Relaxed structures from a DFT study of the reaction As(CH3)3(g) → As(CH3)2* + CH3* (dissociative adsorption; As(CH3)2 goes to the P atom and CH3 to the In atom) at the two atoms of one dimer (bare In and bare P) on clean InP(001)-2×4 with mixed dimers

They can include metastable forms, forms that only their symmetry keeps from distorting, and reference structures, such as a clean host or a free molecule. Many lattices were held, and may come from another functional. Learned potentials proposed many of the starting structures, and made any amorphous part.

A slab (1 As, 3 C, 33 H, 50 In and 50 P atoms), relaxed in r2SCAN+rVV10 with the first 56 atoms held:
137
Lattice="16.6476 0 0 0 16.6476 0 0 0 27.5" pbc="T T F"
H 0.994 0 6
H 3.168 0 6
H 7.33 0 6
H 9.317 0 6
H 11.492 0 6
H 15.654 0 6
H 3.168 4.162 6
H 5.155 4.162 6
H 7.33 4.162 6
H 11.492 4.162 6
H 13.479 4.162 6
H 15.654 4.162 6
H 0.994 8.324 6
H 3.168 8.324 6
H 7.33 8.324 6
H 9.317 8.324 6
H 11.492 8.324 6
H 15.654 8.324 6
H 3.168 12.486 6
H 5.155 12.486 6
H 7.33 12.486 6
H 11.492 12.486 6
H 13.479 12.486 6
H 15.654 12.486 6
P 2.081 0 6.929
P 6.243 0 6.929
P 10.405 0 6.929
P 14.567 0 6.929
P 2.081 4.162 6.929
P 6.243 4.162 6.929
P 10.405 4.162 6.929
P 14.567 4.162 6.929
P 2.081 8.324 6.929
P 6.243 8.324 6.929
P 10.405 8.324 6.929
P 14.567 8.324 6.929
P 2.081 12.486 6.929
P 6.243 12.486 6.929
P 10.405 12.486 6.929
P 14.567 12.486 6.929
In 2.081 2.081 8.4
In 6.243 2.081 8.4
In 10.405 2.081 8.4
In 14.567 2.081 8.4
In 2.081 6.243 8.4
In 6.243 6.243 8.4
In 10.405 6.243 8.4
In 14.567 6.243 8.4
In 2.081 10.405 8.4
In 6.243 10.405 8.4
In 10.405 10.405 8.4
In 14.567 10.405 8.4
In 2.081 14.567 8.4
In 6.243 14.567 8.4
In 10.405 14.567 8.4
In 14.567 14.567 8.4
P 4.173 2.068 9.849
P 12.515 2.066 9.846
P 8.342 6.204 9.834
P 4.171 10.399 9.846
P 12.516 10.395 9.845
P 8.343 14.522 9.837
P 0.024 2.116 9.928
P 8.344 2.145 9.87
P 0.024 6.21 9.946
P 4.172 6.252 9.858
P 12.516 6.26 9.858
P 0.023 10.433 9.928
P 8.344 10.472 9.873
P 0.024 14.531 9.945
P 4.174 14.57 9.864
P 12.515 14.576 9.863
In 8.377 16.64 11.245
In 4.229 0.005 11.306
In 12.639 0.01 11.308
In 4.209 4.151 11.324
In 12.511 4.153 11.312
In 4.209 8.338 11.3
In 8.378 8.317 11.253
In 12.65 8.341 11.306
In 4.216 12.468 11.336
In 12.502 12.471 11.327
In 0.054 0.01 11.418
In 8.408 4.204 11.392
In 0.05 8.33 11.432
In 8.412 12.527 11.405
In 0.092 4.153 11.503
In 0.093 12.47 11.498
P 6.3 8.253 12.699
P 10.503 8.262 12.653
P 6.321 16.574 12.723
P 10.49 16.581 12.666
P 6.312 4.211 12.83
P 2.183 0.057 12.933
P 14.556 4.112 12.942
P 10.46 4.21 12.867
P 2.181 8.373 12.94
P 14.562 12.417 12.944
P 6.317 12.523 12.853
P 10.456 12.525 12.896
P 14.63 0.053 12.989
P 2.21 4.118 13.007
P 14.624 8.367 12.998
P 2.206 12.425 13.009
In 3.216 14.588 13.944
In 13.578 14.566 13.94
In 13.528 6.247 13.959
In 3.257 6.271 13.961
In 3.435 2.06 14.122
In 13.351 2.072 14.118
In 3.445 10.365 14.14
In 13.34 10.378 14.138
In 6.467 2.029 14.172
In 10.319 2.004 14.163
In 6.498 10.323 14.174
In 10.29 10.303 14.178
In 6.103 6.285 14.43
In 10.68 6.313 14.413
In 10.758 14.626 14.441
In 6.036 14.587 14.462
In 8.392 15.772 15.484
In 8.392 7.351 15.687
P 8.395 1.672 15.832
P 8.392 9.94 15.856
H 8.942 4.276 18.319
As 8.345 6.73 18.349
H 7.189 4.495 18.36
C 8.133 4.846 18.778
H 5.95 7.238 18.936
H 10.779 6.734 19.001
H 6.996 8.627 19.3
C 9.897 7.222 19.418
C 6.902 7.543 19.372
H 10.027 8.303 19.363
H 8.138 4.705 19.86
H 6.954 7.228 20.415
H 9.754 6.912 20.455

A slab (1 As, 3 C, 33 H, 50 In and 50 P atoms), relaxed in r2SCAN+rVV10 with the first 56 atoms held:
137
Lattice="16.6476 0 0 0 16.6476 0 0 0 27.5" pbc="T T F"
H 0.994 0 6
H 3.168 0 6
H 7.33 0 6
H 9.317 0 6
H 11.492 0 6
H 15.654 0 6
H 3.168 4.162 6
H 5.155 4.162 6
H 7.33 4.162 6
H 11.492 4.162 6
H 13.479 4.162 6
H 15.654 4.162 6
H 0.994 8.324 6
H 3.168 8.324 6
H 7.33 8.324 6
H 9.317 8.324 6
H 11.492 8.324 6
H 15.654 8.324 6
H 3.168 12.486 6
H 5.155 12.486 6
H 7.33 12.486 6
H 11.492 12.486 6
H 13.479 12.486 6
H 15.654 12.486 6
P 2.081 0 6.929
P 6.243 0 6.929
P 10.405 0 6.929
P 14.567 0 6.929
P 2.081 4.162 6.929
P 6.243 4.162 6.929
P 10.405 4.162 6.929
P 14.567 4.162 6.929
P 2.081 8.324 6.929
P 6.243 8.324 6.929
P 10.405 8.324 6.929
P 14.567 8.324 6.929
P 2.081 12.486 6.929
P 6.243 12.486 6.929
P 10.405 12.486 6.929
P 14.567 12.486 6.929
In 2.081 2.081 8.4
In 6.243 2.081 8.4
In 10.405 2.081 8.4
In 14.567 2.081 8.4
In 2.081 6.243 8.4
In 6.243 6.243 8.4
In 10.405 6.243 8.4
In 14.567 6.243 8.4
In 2.081 10.405 8.4
In 6.243 10.405 8.4
In 10.405 10.405 8.4
In 14.567 10.405 8.4
In 2.081 14.567 8.4
In 6.243 14.567 8.4
In 10.405 14.567 8.4
In 14.567 14.567 8.4
P 4.168 2.063 9.838
P 12.517 2.066 9.838
P 8.342 6.217 9.84
P 8.342 14.526 9.825
P 4.167 14.58 9.85
P 0.023 2.12 9.927
P 8.344 2.135 9.858
P 4.176 6.271 9.867
P 12.511 6.276 9.866
P 0.023 10.426 9.933
P 4.178 10.372 9.862
P 12.511 10.371 9.862
P 8.344 10.451 9.881
P 0.024 14.533 9.942
P 12.519 14.587 9.85
P 0.023 6.215 9.952
In 8.376 16.636 11.243
In 4.222 0.008 11.301
In 12.641 0.014 11.303
In 4.182 4.149 11.299
In 12.526 4.155 11.296
In 8.373 8.311 11.295
In 4.195 12.477 11.301
In 12.521 12.48 11.294
In 0.051 0.013 11.416
In 8.409 4.194 11.368
In 4.264 8.326 11.362
In 12.599 8.328 11.366
In 8.41 12.526 11.376
In 0.084 4.155 11.509
In 0.044 8.331 11.454
In 0.093 12.471 11.489
P 6.314 16.572 12.71
P 10.493 16.583 12.655
P 6.293 4.187 12.77
P 10.47 4.195 12.821
P 6.351 8.24 12.824
P 10.451 8.246 12.77
P 6.297 12.568 12.786
P 10.472 12.573 12.832
P 2.181 0.058 12.93
P 14.549 4.123 12.944
P 14.565 12.433 12.935
P 14.627 0.056 12.986
P 2.207 4.121 13.001
P 2.193 8.347 12.963
P 14.606 8.34 13.027
P 2.202 12.438 13
In 3.225 14.597 13.945
In 13.567 14.577 13.942
In 3.291 6.243 14.009
In 13.475 6.221 14.026
In 6.461 2.032 14.145
In 10.32 2.011 14.144
In 3.435 2.066 14.111
In 13.344 2.08 14.106
In 3.404 10.374 14.108
In 10.38 10.391 14.148
In 13.382 10.392 14.108
In 6.403 10.414 14.152
In 10.747 14.632 14.432
In 6.164 6.184 14.459
In 10.589 6.23 14.461
In 6.045 14.588 14.451
In 8.39 15.789 15.474
P 8.39 1.69 15.804
P 8.396 10.801 15.753
In 8.371 6.162 16.196
As 8.367 8.833 16.947
H 10.801 9.037 17.602
H 5.951 9.177 17.609
H 8.043 4.298 18.164
C 8.393 5.331 18.214
C 9.872 9.122 18.168
C 6.883 9.19 18.176
H 9.406 5.341 18.62
H 9.8 10.115 18.615
H 7.02 10.168 18.64
H 7.732 5.898 18.873
H 6.856 8.409 18.937
H 9.847 8.352 18.941

A slab (1 As, 3 C, 33 H, 50 In and 50 P atoms), relaxed in r2SCAN+rVV10 with the first 56 atoms held:
137
Lattice="16.6476 0 0 0 16.6476 0 0 0 27.5" pbc="T T F"
H 0.994 0 6
H 3.168 0 6
H 7.33 0 6
H 9.317 0 6
H 11.492 0 6
H 15.654 0 6
H 3.168 4.162 6
H 5.155 4.162 6
H 7.33 4.162 6
H 11.492 4.162 6
H 13.479 4.162 6
H 15.654 4.162 6
H 0.994 8.324 6
H 3.168 8.324 6
H 7.33 8.324 6
H 9.317 8.324 6
H 11.492 8.324 6
H 15.654 8.324 6
H 3.168 12.486 6
H 5.155 12.486 6
H 7.33 12.486 6
H 11.492 12.486 6
H 13.479 12.486 6
H 15.654 12.486 6
P 2.081 0 6.929
P 6.243 0 6.929
P 10.405 0 6.929
P 14.567 0 6.929
P 2.081 4.162 6.929
P 6.243 4.162 6.929
P 10.405 4.162 6.929
P 14.567 4.162 6.929
P 2.081 8.324 6.929
P 6.243 8.324 6.929
P 10.405 8.324 6.929
P 14.567 8.324 6.929
P 2.081 12.486 6.929
P 6.243 12.486 6.929
P 10.405 12.486 6.929
P 14.567 12.486 6.929
In 2.081 2.081 8.4
In 6.243 2.081 8.4
In 10.405 2.081 8.4
In 14.567 2.081 8.4
In 2.081 6.243 8.4
In 6.243 6.243 8.4
In 10.405 6.243 8.4
In 14.567 6.243 8.4
In 2.081 10.405 8.4
In 6.243 10.405 8.4
In 10.405 10.405 8.4
In 14.567 10.405 8.4
In 2.081 14.567 8.4
In 6.243 14.567 8.4
In 10.405 14.567 8.4
In 14.567 14.567 8.4
P 4.173 2.068 9.85
P 12.515 2.069 9.847
P 8.343 6.202 9.834
P 4.171 10.398 9.845
P 12.516 10.394 9.844
P 8.343 14.522 9.837
P 0.024 2.116 9.928
P 8.344 2.141 9.869
P 0.024 6.209 9.946
P 4.172 6.252 9.859
P 12.516 6.259 9.858
P 0.023 10.431 9.928
P 8.344 10.471 9.873
P 0.024 14.531 9.946
P 4.174 14.57 9.864
P 12.515 14.577 9.863
In 8.377 16.636 11.247
In 4.23 0.006 11.305
In 12.637 0.012 11.307
In 4.208 4.15 11.326
In 12.512 4.154 11.314
In 4.208 8.338 11.299
In 8.377 8.316 11.252
In 12.652 8.34 11.305
In 4.215 12.468 11.334
In 12.502 12.47 11.323
In 0.054 0.01 11.418
In 8.41 4.199 11.388
In 0.051 8.329 11.433
In 8.41 12.526 11.405
In 0.093 4.152 11.503
In 0.091 12.468 11.495
P 10.504 8.261 12.649
P 6.299 8.256 12.697
P 6.319 16.57 12.725
P 10.49 16.577 12.668
P 6.314 4.208 12.829
P 2.184 0.059 12.934
P 14.558 4.114 12.945
P 10.458 4.21 12.867
P 2.181 8.372 12.942
P 14.561 12.418 12.941
P 6.315 12.522 12.851
P 10.456 12.523 12.892
P 14.628 0.055 12.989
P 2.21 4.119 13.009
P 14.624 8.366 12.998
P 2.205 12.424 13.006
In 3.214 14.587 13.94
In 13.576 14.566 13.934
In 13.527 6.248 13.964
In 3.262 6.271 13.963
In 3.435 2.061 14.126
In 13.352 2.075 14.119
In 3.444 10.366 14.138
In 13.339 10.378 14.134
In 6.47 2.026 14.17
In 10.319 2.003 14.161
In 6.493 10.324 14.175
In 10.289 10.303 14.172
In 6.111 6.285 14.424
In 10.676 6.314 14.411
In 10.759 14.618 14.445
In 6.03 14.583 14.463
In 8.39 15.762 15.48
In 8.392 7.369 15.679
P 8.397 1.661 15.829
P 8.393 9.95 15.854
H 9.12 4.206 18.029
H 7.359 4.313 18.034
As 8.378 6.601 18.296
C 8.266 4.675 18.518
H 10.818 6.609 18.908
H 5.978 6.871 18.996
C 9.935 7.046 19.376
C 6.917 7.229 19.418
H 10.045 8.13 19.404
H 6.917 8.32 19.417
H 8.253 4.417 19.579
H 9.817 6.655 20.388
H 7.036 6.854 20.436
